{"compound": "Ba2UCoO6", "space_group": "Fm-3m", "system": "Nb substituting for U, 1 in 4", "method": "PBEsol", "remark": "doubtful", "density of states within about 0.4 eV of the Fermi energy [states/eV per atom]": 0.449, "spin polarisation near the Fermi level [%]": -66.29}